Mg5Zn (R32, no. 155), point defect Ga_Zn, 1 in 8 by DFT-HSE06 → mean density of states in a window of roughly ±0.4 eV centred on EF 0.297 states/eV per atom
Y2Pt3PdGa2 (P3m1, no. 156) by r2SCAN+SOC → mean density of states in a window of roughly ±0.4 eV centred on EF 0.471 states/eV per atom
V5GaGe2 (C2/c) by HISS → mean density of states in a window of roughly ±0.4 eV centred on EF 0.503 states/eV per atom
TiCr2Te6 (C2/m, no. 12) by r2SCAN+rVV10 → mean density of states in a window of roughly ±0.4 eV centred on EF 0.387 states/eV per atom, spin polarization near the Fermi level 22.69 %, largest on-site spin moment 3.149 Bohr magnetons
V2GaC (P63/mmc, no. 194) by HSEsol → mean density of states in a window of roughly ±0.4 eV centred on EF 0.419 states/eV per atom
PdPtNi2Ge2 (P4mm, no. 99) by DFT-HSE06 → mean density of states in a window of roughly ±0.4 eV centred on EF 0.149 states/eV per atom
MgCo6P4 (P-6m2), C substituting for P (9-fold site), 1 in 12 by BEEF-vdW → mean density of states in a window of roughly ±0.4 eV centred on EF 0.614 states/eV per atom
Ag2Cu3Al8 (Cmmm, no. 65) by r2SCAN+SOC → mean density of states in a window of roughly ±0.4 eV centred on EF 0.228 states/eV per atom